Computed values

Calculations on the Si-O bond cleavage of cluster Si(CF₃)(OH)₂-OSiH₃ (modelling a low-k film or a silane monolayer) by aqueous HF (1 M etchant, 3 more waters treated explicitly, associative channel) with r2SCAN-D4/SMD//B3LYP-D4 (remark: this method missed its lab check; the change with temperature is unreliable) yield a common logarithm of the transition-state theory (TST) rate per bond per second in 1 molar etchant at 80 °C of 7.6. Calculations on H₃O⁺-assisted hydrolysis of Sn(OH)F₂–OSn(OH)₃ (a cluster mimicking SnO₂) at the Sn–O bond in water (microsolvated by 3 additional H2O, c(etchant) = 1 mol/L, bond hydrolysis) with r2SCAN-D4/SMD//B3LYP-D4 (remark: this method missed its lab check; the change with temperature is unreliable; the metal has fewer neighbors than in many solids, so may react far more easily than its film; the metal may hold too few waters; ωB97M-V's barriers on metals are below measured ones; forms with a further bridge, which can be much lower, were left out) yield a common logarithm of the transition-state theory (TST) rate per bond per second in 1 molar etchant at 80 °C of 3.5 and a common logarithm of the transition-state theory (TST) rate per bond per second in 1 molar etchant at 160 °C of 5.1. Calculations on the reaction of H₃PO₄ with NbO(OH)₂–ONbO(OH)₂ (model compound for Nb₂O₅) that cleaves the Nb–O linkage in aqueous solution (1 M etchant, 3 more waters treated explicitly, bond from the metal to the incoming group forms first) with r2SCAN-D4/SMD//B3LYP-D4 (remark: this method missed its lab check; the change with temperature is unreliable; the metal has fewer neighbors than in many solids, so may react far more easily than its film; the metal may hold too few waters; ωB97M-V's barriers on metals are below measured ones; forms with a further bridge, which can be much lower, were left out) yield a common logarithm of the transition-state theory (TST) rate per bond per second in 1 molar etchant at 80 °C of 7.8 and a common logarithm of the transition-state theory (TST) rate per bond per second in 1 molar etchant at 160 °C of 8.6. With r2SCAN-D4/SMD//B3LYP-D4, we obtain for the aqueous cleavage of the Si-N bond of Si(CH2SiH3)(OH)2-NHSiH3 (a cluster model of SiCN) by H3PO4 with H3O⁺ (3 further explicit waters, etchant at 1 mol/L, its parts already together, associative path) (remark: this method missed its lab check; the change with temperature is unreliable; ωB97M-V's Si-N barriers are far below those from measured etch rates) a log10 of the reaction rate per bond in 1/s from the Eyring equation at 80 °C with the preassociated etchant complex at 1 M of 4.9 and a log10 of the reaction rate per bond in 1/s from the Eyring equation at 160 °C with the preassociated etchant complex at 1 M of 4.2. Calculations on the aqueous cleavage of the Hf-O bond of HfF3-OSi(OH)3 (a cluster model of a silicate of Hf) by F⁻ (3 further explicit waters, etchant at 1 mol/L, a path on which the metal first binds the new group) with PBE0-D3(BJ)/SMD//B3LYP-D4 (remark: this method missed its lab check; the change with temperature is unreliable; the metal has fewer neighbors than in many solids, so may react far more easily than its film; the metal may hold too few waters; ωB97M-V's barriers on metals are below measured ones; forms with a further bridge, which can be much lower, were left out) yield a common logarithm of the transition-state theory (TST) rate per bond per second in 1 molar etchant at 80 °C of 4.4. With LC-ωPBE-D3(BJ)/SMD//B3LYP-D4, we obtain for the aqueous cleavage of the Si-P bond of SiF3-PH2 (a cluster model of phosphorus-doped silicon) by F⁻ (3 further explicit waters, etchant at 1 mol/L, associative path) (remark: this method missed its lab check; the change with temperature is unreliable) a common logarithm of the transition-state theory (TST) rate per bond per second in 1 molar etchant at 80 °C of 4.8. Calculations on the reaction in which HO₂⁻ in water oxidizes the silicon–silicon bond of the Si model cluster SiF₃-SiH₂F (3 additional explicit water molecules, 1 M etchant, stepwise oxidation) with ωB97M-V/C-PCM//B3LYP-D4 (remark: this method missed its lab check; the change with temperature is unreliable) yield a common logarithm of the transition-state theory (TST) rate per bond per second in 1 molar etchant at 80 °C of 5.8. With PBE0-D3(BJ)/SMD//B3LYP-D4, we obtain for the aqueous cleavage of the Ge-Ge bond of Ge(GeH3)(OH)2-GeH3 (a cluster model of germanium) by HF2⁻ (4 further explicit waters, etchant at 1 mol/L, associative path) (remark: this method missed its lab check; the change with temperature is unreliable; ωB97M-V's barriers for Ge and SiGe are far above those from measured etch rates) a common logarithm of the transition-state theory (TST) rate per bond per second in 1 molar etchant at 80 °C of -5.6. Calculations on water-induced In–P bond scission in aqueous In(OH)₂(H₂O)-PH₂ (a molecular model of InP) (pure-water hydrolysis, 4 explicit water molecules added) with LC-ωPBE-D3(BJ)/SMD//B3LYP-D4 (remark: this method missed its lab check; the change with temperature is unreliable; the metal has fewer neighbors than in many solids, so may react far more easily than its film; the metal may hold too few waters; ωB97M-V's barriers on metals are below measured ones) yield a log10 of the pseudo-first-order Eyring rate constant per bond in s⁻¹ at 80 °C in pure water of 0.1 and a log10 of the pseudo-first-order Eyring rate constant per bond in s⁻¹ at 160 °C in pure water of 0.4. Calculations on the aqueous cleavage of the Sc-O bond of Sc(OH)₂(H₂O)-OSi(OH)₃ (a cluster model of a silicate of Sc) by water (pure-water hydrolysis, 3 explicit water molecules added) with r2SCAN-D4/SMD//B3LYP-D4 (remark: this method missed its lab check; the change with temperature is unreliable; the metal has fewer neighbors than in many solids, so may react far more easily than its film; the metal may hold too few waters; ωB97M-V's barriers on metals are below measured ones; forms with a further bridge, which can be much lower, were left out) yield a log10 of the pseudo-first-order Eyring rate constant per bond in s⁻¹ at 80 °C in pure water of 5.5 and a log10 of the pseudo-first-order Eyring rate constant per bond in s⁻¹ at 160 °C in pure water of 6.6. With PBE0-D3(BJ)/SMD//B3LYP-D4, we obtain for the aqueous cleavage of the Si-O bond of Si(OH)-O at a corner of the cube Si8O12, whose other corners bear H (a cluster model of SiO2) by acid hydrolysis with H3O⁺ (1 M etchant, 3 more waters treated explicitly, associative channel) (remark: this method missed its lab check; the change with temperature is unreliable; probably too high, as the hydronium must stay beside the bond) a common logarithm of the transition-state theory (TST) rate per bond per second in 1 molar etchant at 80 °C of -3.6 and a common logarithm of the transition-state theory (TST) rate per bond per second in 1 molar etchant at 160 °C of -2.2. With ωB97M-V/C-PCM//B3LYP-D4, we obtain for rupture of the B-N bond of the B(OH)₂-NHBH₂ cluster model of BN by water, aqueous (associative route in pure H₂O, 3 explicit waters in addition to the reactants) (remark: this method missed its lab check; the change with temperature is unreliable; a lower path may exist) a log10 of the pseudo-first-order Eyring rate constant per bond in s⁻¹ at 80 °C in pure water of -5.5 and a log10 of the pseudo-first-order Eyring rate constant per bond in s⁻¹ at 160 °C in pure water of -3.6.